First-principles data

Within r²SCAN, CdPd3O4 [Pm-3n] is found to have a number of 4d electrons per cadmium atom in filled states of 10, an occupied Cd 4d band centre relative to EF of -8.80 eV, a number of 4d electrons per palladium atom in filled states of 8.6, an occupied Pd 4d band centre relative to EF of -3.06 eV, a number of 2p electrons per oxygen atom in filled states of 5.0 and an occupied O 2p band centre relative to EF of -4.99 eV. antiperovskite Co4N was studied in r²SCAN, where its number of 3d electrons per cobalt atom in filled states equals 7.7, its occupied Co 3d band centre relative to EF equals -2.77 eV, its number of 2p electrons per nitrogen atom in filled states equals 4.3 and its occupied N 2p band centre relative to EF equals -7.27 eV. AuPaBr6 [#2] was studied in r²SCAN+rVV10, where its number of 5d electrons per gold atom in filled states equals 9.6, its occupied Au 5d band centre relative to the VBM equals -2.05 eV, its number of 6d electrons per protactinium atom in filled states equals 2.6, its number of 5f electrons per protactinium atom in filled states equals 1.7, its occupied Pa 5f band centre relative to the VBM equals -1.39 eV and its number of 4p electrons per bromine atom in filled states equals 5.2. LaZr2Zn [#99] was studied in r²SCAN, where its number of 5d electrons per lanthanum atom in filled states equals 2.7, its occupied La 5d band centre relative to EF equals -1.40 eV, its number of 4f electrons per lanthanum atom in filled states equals 0.2, its occupied La 4f band centre relative to EF equals -0.84 eV, its number of 4d electrons per zirconium atom in filled states equals 3.1 and its occupied Zr 4d band centre relative to EF equals -1.46 eV. C22H16N6O10Zn [P-1] was studied in r²SCAN+rVV10, where its number of 2p electrons per nitrogen atom in filled states equals 2.9, its occupied N 2p band centre relative to the VBM equals -5.01 eV, its number of 1s electrons per hydrogen atom in filled states equals 0.6 and its occupied H 1s band centre relative to the VBM equals -5.99 eV. Within r²SCAN, VNi2Pt2 [#12] is found to have a number of 3d electrons per vanadium atom in filled states of 3.9, an occupied V 3d band centre relative to EF of -2.37 eV, a number of 3d electrons per nickel atom in filled states of 8.8, an occupied Ni 3d band centre relative to EF of -1.91 eV, a number of 5d electrons per platinum atom in filled states of 8.9 and an occupied Pt 5d band centre relative to EF of -4.11 eV. C12H16ClCuN4O5 [#2] was studied in r²SCAN+rVV10, where its number of 2p electrons per nitrogen atom in filled states equals 3.3, its occupied N 2p band centre relative to the VBM equals -5.10 eV, its number of 1s electrons per hydrogen atom in filled states equals 0.7, its occupied H 1s band centre relative to the VBM equals -5.18 eV, its number of 3d electrons per copper atom in filled states equals 9.6 and its occupied Cu 3d band centre relative to the VBM equals -0.95 eV. Tl3CuBr9 [#9] was studied in r²SCAN+U+rVV10, where its number of 6s electrons per thallium atom in filled states equals 1.4, its occupied Tl 6s band centre relative to the VBM equals -4.80 eV, its number of 6p electrons per thallium atom in filled states equals 1.2, its number of 3d electrons per copper atom in filled states equals 9.5, its occupied Cu 3d band centre relative to the VBM equals -3.44 eV and its number of 4p electrons per bromine atom in filled states equals 5.3.